DFT results

Calculations on MgGeAs2 [P41212] with r²SCAN+rVV10 yield a net magnetic moment μ of 0.00 μ_B/atom.
With r²SCAN+rVV10, we obtain for CsCe(BO3)(CO3) [Cc] a volume per atom of 14.4 Å3/atom.